DFT results

KAgHfF₆ [P312] was studied in PET-MAD-S 1.6 (machine-learned potential), where its second-order elastic constant C44 equals 13.18 GPa, its Voigt-Reuss-Hill Poisson ratio ν_VRH equals 0.345, its longitudinal wave velocity of the polycrystalline aggregate equals 2.821 km s⁻¹, its aggregate shear-wave velocity VS equals 1.373 km s⁻¹ and its Debye temperature from elastic wave velocities equals 174.2 K.
Within HSE06, ScRhCuAl [F-43m] is found to have a second-order elastic constant C44 of 63.01 GPa, a Voigt-Reuss-Hill Poisson ratio ν_VRH of 0.341, a longitudinal wave velocity of the polycrystalline aggregate of 5.543 km s⁻¹, an aggregate shear-wave velocity VS of 2.723 km s⁻¹ and a Debye temperature from elastic wave velocities of 369.1 K.
NaVNiAs₂ [I-4m2] was studied in MACE-MPA-0 (machine-learned potential), where its second-order elastic constant C44 equals 6.30 GPa, its Voigt-Reuss-Hill Poisson ratio ν_VRH equals 0.321, its longitudinal wave velocity of the polycrystalline aggregate equals 3.173 km s⁻¹, its aggregate shear-wave velocity VS equals 1.629 km s⁻¹ and its Debye temperature from elastic wave velocities equals 204.8 K.
Within SevenNet-0 (machine-learned potential), HfCrSi₂C₄ [P3m1] (remark: doubtful: the cell is unstable against strain in DFT) is found to have a second-order elastic constant C44 of 48.67 GPa, a Voigt-Reuss-Hill Poisson ratio ν_VRH of 0.355, a longitudinal wave velocity of the polycrystalline aggregate of 6.898 km s⁻¹, an aggregate shear-wave velocity VS of 3.272 km s⁻¹ and a Debye temperature from elastic wave velocities of 484.6 K.
Within SG4, SrB₂C₂ [I4/mcm] is found to have a second-order elastic constant C44 of 62.19 GPa, a frequency of the highest optical mode at Γ in the computed cell of 1267 cm^-1, a Voigt-Reuss-Hill Poisson ratio ν_VRH of 0.210, a longitudinal wave velocity of the polycrystalline aggregate of 8.324 km s⁻¹, an aggregate shear-wave velocity VS of 5.042 km s⁻¹ and a Debye temperature from elastic wave velocities of 733.0 K.
Mo₃Nb₃Pt₂ [R32] was studied in SevenNet-0 (machine-learned potential), where its second-order elastic constant C44 equals 58.41 GPa, its Voigt-Reuss-Hill Poisson ratio ν_VRH equals 0.415, its longitudinal wave velocity of the polycrystalline aggregate equals 4.902 km s⁻¹, its aggregate shear-wave velocity VS equals 1.867 km s⁻¹ and its Debye temperature from elastic wave velocities equals 246.6 K.
CaIn₂PbI₆ [R3] was studied in PET-OMat-S (machine-learned potential), where its second-order elastic constant C44 equals 5.55 GPa, its frequency of the highest optical mode at Γ in the computed cell equals 144.4 cm^-1, its Voigt-Reuss-Hill Poisson ratio ν_VRH equals 0.375, its longitudinal wave velocity of the polycrystalline aggregate equals 2.129 km s⁻¹, its aggregate shear-wave velocity VS equals 0.953 km s⁻¹ and its Debye temperature from elastic wave velocities equals 89.23 K.
Within PET-OMAD-S (machine-learned potential), BaCaS2 [R-3m] is found to have a second-order elastic constant C44 of 39.22 GPa, a Voigt-Reuss-Hill Poisson ratio ν_VRH of 0.261, a longitudinal wave velocity of the polycrystalline aggregate of 4.940 km s⁻¹, an aggregate shear-wave velocity VS of 2.811 km s⁻¹ and a Debye temperature from elastic wave velocities of 310.5 K.
Hf₃Mg₂ [R-3m] was studied in MACE-MPA-0 (machine-learned potential), where its second-order elastic constant C44 equals 38.76 GPa, its Voigt-Reuss-Hill Poisson ratio ν_VRH equals 0.322, its longitudinal wave velocity of the polycrystalline aggregate equals 3.692 km s⁻¹, its aggregate shear-wave velocity VS equals 1.890 km s⁻¹ and its Debye temperature from elastic wave velocities equals 226.3 K.
Within PET-OMat-S (machine-learned potential), Ti3Ga2 [R-3m] is found to have a second-order elastic constant C44 of 57.75 GPa, a Voigt-Reuss-Hill Poisson ratio ν_VRH of 0.348, a longitudinal wave velocity of the polycrystalline aggregate of 5.358 km s⁻¹, an aggregate shear-wave velocity VS of 2.585 km s⁻¹ and a Debye temperature from elastic wave velocities of 341.4 K.
Within PET-OMAD-S (machine-learned potential), Ba₂CaSe₃ [P-3m1] is found to have a second-order elastic constant C44 of 33.83 GPa, a Voigt-Reuss-Hill Poisson ratio ν_VRH of 0.254, a longitudinal wave velocity of the polycrystalline aggregate of 3.934 km s⁻¹, an aggregate shear-wave velocity VS of 2.260 km s⁻¹ and a Debye temperature from elastic wave velocities of 236.0 K.
Ta₂MoNi [P4/mmm] was studied in MACE-MPA-0 (machine-learned potential), where its second-order elastic constant C44 equals 48.48 GPa, its Voigt-Reuss-Hill Poisson ratio ν_VRH equals 0.345, its longitudinal wave velocity of the polycrystalline aggregate equals 4.445 km s⁻¹, its aggregate shear-wave velocity VS equals 2.162 km s⁻¹ and its Debye temperature from elastic wave velocities equals 288.6 K.
Within PET-MAD-S 1.6 (machine-learned potential), LaMgPd₂Zn [I-4m2] is found to have a second-order elastic constant C44 of 23.48 GPa, a Voigt-Reuss-Hill Poisson ratio ν_VRH of 0.394, a longitudinal wave velocity of the polycrystalline aggregate of 3.827 km s⁻¹, an aggregate shear-wave velocity VS of 1.603 km s⁻¹ and a Debye temperature from elastic wave velocities of 198.5 K.
K₂AlGaTe₄ [I-42m] was studied in SevenNet-0 (machine-learned potential), where its second-order elastic constant C44 equals 5.86 GPa, its Voigt-Reuss-Hill Poisson ratio ν_VRH equals 0.299, its longitudinal wave velocity of the polycrystalline aggregate equals 2.523 km s⁻¹, its aggregate shear-wave velocity VS equals 1.352 km s⁻¹ and its Debye temperature from elastic wave velocities equals 139.1 K.
Within PET-MAD-S 1.6 (machine-learned potential), NaInSnF6 [P312] is found to have a second-order elastic constant C44 of 8.02 GPa, a Voigt-Reuss-Hill Poisson ratio ν_VRH of 0.382, a longitudinal wave velocity of the polycrystalline aggregate of 2.984 km s⁻¹, an aggregate shear-wave velocity VS of 1.305 km s⁻¹ and a Debye temperature from elastic wave velocities of 166.3 K.
Within LDA, KIBr₂ [P6₃/mmc] is found to have a second-order elastic constant C44 of -1.69 GPa.